DFT results

Formula, Case, Theory, Result
"TS2, oxidation of Si-Ge by the HO2⁻ ion in water, cluster Si(OH)3-Ge(SiH3)3 (model of SiGe)", "3 further explicit waters, etchant at 1 mol/L, multistep oxidation; at this point: Si-Ge breaks", ωB97M-V/SMD//B3LYP-D4, Si(central)–Ge(leaving) Wiberg index 0.28; IAO atomic charge at the Si centre 1.82 e; IAO charge on the leaving Ge -0.53 e
intermediate in the aqueous oxidation of the Si-Ge bond of SiH2(OH)-GeH3 (a cluster model of SiGe) by H2O2 with NH3, "3 further explicit waters, etchant at 1 mol/L, its parts already together, multistep oxidation; at this point: adduct", ωB97M-V/SMD//B3LYP-D4, Si(central)–Ge(leaving) Wiberg index 0.89; IAO atomic charge at the Si centre 0.91 e; IAO charge on the leaving Ge 0.11 e
"first transition state of the HF2⁻ (with NH4⁺) cleavage of the Si-Ge bond in SiH2(OH)-GeH3, a cluster model of SiGe, in water", "3 further explicit waters, etchant at 1 mol/L, its parts already together, associative path; at this point: Si-F forms and 2 H transfers", ωB97M-V/SMD//B3LYP-D4, Si(central)–Ge(leaving) Wiberg index 0.95; IAO atomic charge at the Si centre 0.90 e; IAO charge on the leaving Ge 0.17 e; Wiberg bond index of the forming Si–F bond 0.14